FrCu3S2 (space group P-3m1), neutral Li in an interstitial position, 36-atom host supercell by r2SCAN → maximum host-atom displacement Δr_max 0.392 angstrom
Pt5Al (space group P-62m), neutral H interstitial, 36-atom cell by r2SCAN → maximum host-atom displacement Δr_max 0.156 angstrom
epsilon-Ti2N (space group P42/mnm), neutral H interstitial, 24-atom cell by r2SCAN → maximum host-atom displacement Δr_max 0.024 angstrom
Sc2AgSi2 (space group P4/mbm), neutral Xe interstitial, 30-atom cell by r2SCAN → maximum host-atom displacement Δr_max 0.901 angstrom
ScHfPd4Ga2 (space group P-6m2), neutral O in an interstitial position, 32-atom host supercell by r2SCAN → maximum host-atom displacement Δr_max 0.387 angstrom
RbNaTeBr6 (space group P312), neutral O in an interstitial position, 27-atom host supercell by r2SCAN → maximum host-atom displacement Δr_max 1.782 angstrom
Co7Al (space group Fm-3m), neutral B in an interstitial position, 32-atom host supercell by r2SCAN → maximum host-atom displacement Δr_max 0.274 angstrom
Y3N2 (space group R-3m), neutral C in an interstitial position, 35-atom host supercell by r2SCAN → maximum host-atom displacement Δr_max 0.138 angstrom
Mn2Ga2S5 (space group P-3m1), neutral H in an interstitial position, 36-atom host supercell by r2SCAN+rVV10 (remark: not the ground state) → maximum host-atom displacement Δr_max 0.620 angstrom
ScHfIrCo (space group F-43m), neutral He in an interstitial position, 32-atom host supercell by r2SCAN → maximum host-atom displacement Δr_max 0.477 angstrom
YPt3P (space group Pm), neutral Y interstitial, 30-atom cell by r2SCAN → maximum host-atom displacement Δr_max 0.718 angstrom
HfZr3N2 (space group P-3m1), neutral Zr interstitial, 36-atom cell by r2SCAN → maximum host-atom displacement Δr_max 0.274 angstrom